Computed values

According to r2SCAN+rVV10, a (010)-oriented surface of Cd2Sr5Sb5F [Cmcm] (a half-occupied layer of Sb termination above 2 Sr) has an electron work function of 3.43 eV.
According to r²SCAN, a (010)-oriented surface of ZnAgPS4 [Pna21] (ZnS termination above S) has a surface formation energy of 0.42 J/m2.
At the r²SCAN level, a neutral vacancy on the Ge sublattice in V5Ge3 [I4/mcm] (Wyckoff position 4a at (0, 0, 0.25), Ge-rich limit) shows a formation energy before relaxation of 2.25 eV and a net moment change of 0.0 μB.
At the r²SCAN level, a neutral vacancy on the Ni sublattice in CrB-type nickel monoboride (at the Ni-rich extreme) shows an energy of formation of 1.75 eV.